Si(100)-(2×1) surface with all dimers doubly occupied by Cl (one per dimer atom), recoil ejection of Cl from the surface, kick 25° from the outward normal at a random open azimuth to the Cl atom, which has 1 Cl-Si bond to the surface and is outermost, 1.18 nm² cell at 0 K by RPBE on r²SCAN geometries (remark: the same calculation in r2SCAN missed its lab check on differences between elements' cohesive energies) => frozen-atom removal energy (to take neutral Cl far away with every atom frozen) 3.78 eV
SiFCH3(ads) → SiCH3(ads) + F(ads) on the Ir(111) surface by optB88-vdW//rev-vdW-DF2 (remark: not checked against measurements) => reaction energy (each species adsorbed separately) 1.10 eV
bcc W, substitutional Sn dopant adjacent to the vacancy, in the lowest-energy configuration along its migration path by DFT (r2SCAN) (remark: the same calculation in PBEsol missed its lab check) => relaxation volume -2.2 Å³
the reaction Mo(CO)(NO)* → Mo(NO)* + CO* on Mo(110) by r²SCAN+rVV10//rev-vdW-DF2 (remark: the same calculation in rev-vdW-DF2 missed its lab check) => activation barrier from the adsorbed reactant 1.32 eV
2H-WSe2 (monolayer, free-standing), defect: CH_Se by r²SCAN+rVV10 (remark: depends on the cell's size; a lower bound, as the guest's own compounds aren't counted; not checked against measurements) => formation energy when neutral (W-rich, with C from graphite and H from H2 gas) 1.24 eV, formation energy when neutral (Se-rich, with C from graphite and H from H2 gas) 2.05 eV
a free-standing (101) film of 5 cation layers cut from tetragonal (P42/nmc) ZrO2, indexed on a 3.6 × 3.6 × 5.2 Å cell, with 3 H2O taken up on each face per 45 Å² cell by r²SCAN+rVV10 (remark: not checked against measurements) => mean cation Bader charge in cation layer 1 (counted from the surface, mean of both faces) 2.68 e, mean cation Bader charge in cation layer 2 (counted from the surface, mean of both faces) 2.69 e, mean cation Bader charge in cation layer 3 (counted from the surface, mean of both faces) 2.69 e
O-site F in amorphous Ga-Zn mixed oxide ([Ga]:[Zn] = 1:2), O site, original bond lengths 1.82 Å (Ga), 1.92 Å (Zn), 1.99 Å (Zn) by hybrid DFT (HSE06) (remark: a learned potential made the glass; not checked against measurements; one site in one model) => reaction energy of filling the O vacancy (negative if favourable) (from ½F2, charge 0 when empty and +1 when filled, Fermi level at the conduction band minimum) -4.38 eV, reaction energy of filling the O vacancy (negative if favourable) (from ½F2, charge +2 when empty and +1 when filled, Fermi level at the conduction band minimum) -5.72 eV
pristine MgO (100) facet, surface Mg atom (bonded to 5 O, and to O of the adsorbate; level with the adsorbate-free surface's top heavy atom; one of 3 alike) beside intact adsorbed W(CO)6, adsorbed at an areal density of 0.71/nm² by PBEsol ΔSCF on r²SCAN+rVV10 geometries (remark: its lab check passed, but had no case like this; its calibration, in a metal, may not carry over) => core-level Mg 2p3/2 binding energy (from the vacuum level of the adsorbate-free surface, calibrated to one measured line) 53.63 eV